We ran r2SCAN on Mg4CuAg3Sb4 [I-4m2] and found that its bulk modulus is 65 GPa.
When WInGdO6 [Pna2_1] is calculated with r2SCAN, the bulk modulus is 161 GPa.
When Pd2MnSc [P4/mmm] is calculated with r2SCAN, the bulk modulus is 127 GPa.
When InNiSc2 [Fm-3m] is calculated with PBEsol, the bulk modulus is 95 GPa.
When Mg2LiK3Ge2O8 [Pca2_1] is calculated with r²SCAN+rVV10, the bulk modulus is 57 GPa.
We ran r²SCAN+rVV10 on Mo2BaK2O8 [R-3m] and found that its bulk modulus is 44 GPa.
When Ge3Ir2Te3 [R-3] is calculated with r2SCAN, the bulk modulus is 105 GPa.
We ran r2SCAN on SrNiAl3 [I4mm] and found that its bulk modulus is 73 GPa.